Simulation summary

ScMgNiGa (F-43m); r²SCAN; unscreened Drude plasma energy: 5.32 eV; lowest plasmon energy ħω_pl: 13.66 eV; quasi-static Q_LSPR (−ε1/ε2) at 633 nm: 0.15; solar-weighted absorptance of an optically thick sample: 41 %; luminous transmittance of a 10 nm thick film: 42 %; average interband dielectric loss factor ε″ over the 800–2500 nm band: 33
HfTa5 (Cmmm); r²SCAN; unscreened Drude plasma energy: 6.38 eV; minimum principal-axis bare plasma energy ħω_p,min: 5.54 eV; lowest plasmon energy ħω_pl: 20.54 eV; quasi-static Q_LSPR (−ε1/ε2) at 633 nm: 1.0; solar-weighted absorptance of an optically thick sample: 32 %; luminous transmittance of a 10 nm thick film: 48 %
orthorhombic Nb14RuPt (Cmmm); r²SCAN; unscreened Drude plasma energy: 5.38 eV; minimum principal-axis bare plasma energy ħω_p,min: 4.74 eV; lowest plasmon energy ħω_pl: 11.20 eV; quasi-static Q_LSPR (−ε1/ε2) at 633 nm: 0.42; solar-weighted absorptance of an optically thick sample: 30 %; luminous transmittance of a 10 nm thick film: 17 %
tetragonal Ti8ON4 (P-4m2); r²SCAN; unscreened Drude plasma energy: 2.90 eV; minimum principal-axis bare plasma energy ħω_p,min: 2.85 eV; lowest plasmon energy ħω_pl: 14.42 eV; quasi-static Q_LSPR (−ε1/ε2) at 633 nm: 0.27; solar-weighted absorptance of an optically thick sample: 40 %; luminous transmittance of a 10 nm thick film: 27 %
YBi5 (Cmmm); r2SCAN+rVV10; unscreened Drude plasma energy: 6.09 eV; minimum principal-axis bare plasma energy ħω_p,min: 4.22 eV; lowest plasmon energy ħω_pl: 14.09 eV; quasi-static Q_LSPR (−ε1/ε2) at 633 nm: 0.72; solar-weighted absorptance of an optically thick sample: 27 %; luminous transmittance of a 10 nm thick film: 18 %
hexagonal CaRh2Ge (P63/mmc); r²SCAN; unscreened Drude plasma energy: 3.41 eV; minimum principal-axis bare plasma energy ħω_p,min: 2.30 eV; lowest plasmon energy ħω_pl: 11.01 eV; quasi-static Q_LSPR (−ε1/ε2) at 633 nm: 0.27; solar-weighted absorptance of an optically thick sample: 37 %; luminous transmittance of a 10 nm thick film: 25 %
rhombohedral Ba3Y3ScTe8 (R-3m); r2SCAN+rVV10; unscreened Drude plasma energy: 2.69 eV; minimum principal-axis bare plasma energy ħω_p,min: 2.53 eV; lowest plasmon energy ħω_pl: 1.09 eV; transparency bandwidth above the plasmon resonance: 1.25 eV; solar-weighted absorptance of an optically thick sample: 73 %; luminous transmittance of a 10 nm thick film: 78 %
rhombohedral Sb3Te (R-3m); r2SCAN+rVV10; unscreened Drude plasma energy: 9.17 eV; minimum principal-axis bare plasma energy ħω_p,min: 9.12 eV; lowest plasmon energy ħω_pl: 5.34 eV; quasi-static Q_LSPR (−ε1/ε2) at 633 nm: 3.4; solar-weighted absorptance of an optically thick sample: 8 %; luminous transmittance of a 10 nm thick film: 20 %
1T-chromium ditelluride (P-3m1); r2SCAN+rVV10; unscreened Drude plasma energy: 4.30 eV; minimum principal-axis bare plasma energy ħω_p,min: 3.41 eV; lowest plasmon energy ħω_pl: 17.88 eV; solar-weighted absorptance of an optically thick sample: 54 %; luminous transmittance of a 10 nm thick film: 39 %; spectral extent of optical hyperbolicity: 0.00 eV
orthorhombic Ru5AuAl6 (Immm); r²SCAN; unscreened Drude plasma energy: 4.63 eV; minimum principal-axis bare plasma energy ħω_p,min: 3.70 eV; lowest plasmon energy ħω_pl: 23.15 eV; solar-weighted absorptance of an optically thick sample: 45 %; luminous transmittance of a 10 nm thick film: 38 %; spectral extent of optical hyperbolicity: 0.00 eV
tetragonal Pt2NiSn (I4/mmm); r²SCAN; unscreened Drude plasma energy: 3.65 eV; minimum principal-axis bare plasma energy ħω_p,min: 3.11 eV; lowest plasmon energy ħω_pl: 14.96 eV; quasi-static Q_LSPR (−ε1/ε2) at 633 nm: 0.23; solar-weighted absorptance of an optically thick sample: 39 %; luminous transmittance of a 10 nm thick film: 24 %
monoclinic La6C2NS3 (C2/m); r²SCAN; unscreened Drude plasma energy: 2.88 eV; lowest plasmon energy ħω_pl: 0.89 eV; transparency bandwidth above the plasmon resonance: 0.04 eV; solar-weighted absorptance of an optically thick sample: 72 %; luminous transmittance of a 10 nm thick film: 66 %; spectral extent of optical hyperbolicity: 0.00 eV
tetragonal La2ScIr4Ga3 (P-4m2); r²SCAN; unscreened Drude plasma energy: 3.17 eV; minimum principal-axis bare plasma energy ħω_p,min: 2.97 eV; lowest plasmon energy ħω_pl: 13.94 eV; solar-weighted absorptance of an optically thick sample: 47 %; luminous transmittance of a 10 nm thick film: 24 %; spectral extent of optical hyperbolicity: 0.00 eV
orthorhombic Sc2RhIrGa4 (Amm2); r²SCAN; unscreened Drude plasma energy: 4.78 eV; minimum principal-axis bare plasma energy ħω_p,min: 4.36 eV; lowest plasmon energy ħω_pl: 16.06 eV; quasi-static Q_LSPR (−ε1/ε2) at 633 nm: 0.24; solar-weighted absorptance of an optically thick sample: 42 %; luminous transmittance of a 10 nm thick film: 33 %
ScPdZn2 (Fm-3m); r²SCAN; unscreened Drude plasma energy: 5.30 eV; lowest plasmon energy ħω_pl: 12.79 eV; quasi-static Q_LSPR (−ε1/ε2) at 633 nm: 0.56; solar-weighted absorptance of an optically thick sample: 43 %; luminous transmittance of a 10 nm thick film: 41 %; average interband dielectric loss factor ε″ over the 800–2500 nm band: 18
orthorhombic Ni4AuZn3 (Pmma); r²SCAN; unscreened Drude plasma energy: 4.45 eV; minimum principal-axis bare plasma energy ħω_p,min: 4.10 eV; lowest plasmon energy ħω_pl: 12.05 eV; quasi-static Q_LSPR (−ε1/ε2) at 633 nm: 0.39; solar-weighted absorptance of an optically thick sample: 38 %; luminous transmittance of a 10 nm thick film: 30 %